Q: What does r²SCAN give for a Si dangling bond (backed by two Si and one Ge, a centre of the Pb family) with added OH near the interface of SiO2 on strained Si0.5Ge0.5(001), lattice-matched in-plane to Si (at a depth of 0.9 Å in the Si0.5Ge0.5 from interface 1) (remark: one site in one model; the site was built around H, so may be tight; a lower structure may be missing; includes a wider rearrangement of the stack; not checked against measurements)?
A: The energy released on binding a free OH radical (positive if bound), charge 0 throughout is 4.93 eV, the energy released on binding a free OH radical, EF at the VBM of Si0.5Ge0.5 is 4.93 eV, the energy to remove the bound OH as a free radical, with EF at mid-gap of Si0.5Ge0.5 is 4.82 eV and the OH dissociation energy to the free OH radical, Fermi level at the conduction-band edge of Si0.5Ge0.5 is 4.61 eV.